DFT results

We ran r2SCAN meta-GGA on tetragonal In<sub>4</sub>GeS<sub>3</sub> (I4/mmm) (-1% uniaxial strain along [100]) and found that its electronic DOS in a window of about ±0.2 eV centered on the Fermi energy is 0.249 states/eV per atom, its strain-induced change in total energy is 0.526 meV atom⁻¹ and its axial stress under uniaxial loading (tensile positive) is -0.879 GPa. We ran HSE06 hybrid DFT on tetragonal Fe<sub>3</sub>InAl<sub>2</sub> (P4/mmm) (remark: doubtful: the cell isn't fully relaxed) and found that its electronic DOS in a window of about ±0.2 eV centered on the Fermi energy is 0.245 states/eV per atom, its spin polarization near the Fermi level is -16.30 % and its max. atomic spin moment m<sub>s</sub> is 3.101 μB. When rhombohedral ordered In<sub>0.4</sub>Ga<sub>0.6</sub>Sb (R3m) is calculated with r2SCAN meta-GGA, the electronic DOS in a window of about ±0.2 eV centered on the Fermi energy is 0.024 states/eV per atom. We ran DFT (PBEsol) on tetragonal HfRh<sub>2</sub>Pt (P4/mmm) (on the lattice of HfRh2Ni) and found that its electronic DOS in a window of about ±0.2 eV centered on the Fermi energy is 0.547 states/eV per atom and its mean Fermi speed is 5.403 10⁵ m/s. We ran HSE06 hybrid DFT on trigonal ordered Sn<sub>0.5</sub>Ge<sub>0.25</sub>Si<sub>0.25</sub> (P3m1) and found that its electronic DOS in a window of about ±0.2 eV centered on the Fermi energy is 0.146 states/eV per atom. We ran DFT (PBEsol) on orthorhombic NbAu<sub>5</sub> (Cmmm) (remark: doubtful: the average over energy may be far from the value at the Fermi level itself, and can even change the other way) and found that its electronic DOS in a window of about ±0.2 eV centered on the Fermi energy is 0.868 states/eV per atom. When HgCu4 (I4/m) is calculated with PBEsol+D3, the electronic DOS in a window of about ±0.2 eV centered on the Fermi energy is 0.286 states/eV per atom. We ran N12 on Ba2IrZnN (P4/mmm) (+2% uniaxial strain along [110]) and found that its electronic DOS in a window of about ±0.2 eV centered on the Fermi energy is 0.475 states/eV per atom, its strain-induced change in total energy is 0.522 meV atom⁻¹ and its axial stress under uniaxial loading (tensile positive) is 0.395 GPa. We ran LDA (VWN) on hexagonal HfNiC (P-62m) (remark: doubtful: the average over energy may be far from the value at the Fermi level itself, and can even change the other way) and found that its electronic DOS in a window of about ±0.2 eV centered on the Fermi energy is 0.298 states/eV per atom. When MoZr2N (Immm) is calculated with HSE06 hybrid DFT, the electronic DOS in a window of about ±0.2 eV centered on the Fermi energy is 0.544 states/eV per atom and the mean Fermi speed is 3.523 10⁵ m/s. We ran HSE06 hybrid DFT on tetragonal LaCuZnGe<sub>2</sub> (I-4m2) and found that its electronic DOS in a window of about ±0.2 eV centered on the Fermi energy is 0.282 states/eV per atom. When hexagonal TiNi<sub>2</sub>Ge (P6<sub>3</sub>/mmc) is calculated with LAK, the electronic DOS in a window of about ±0.2 eV centered on the Fermi energy is 0.671 states/eV per atom.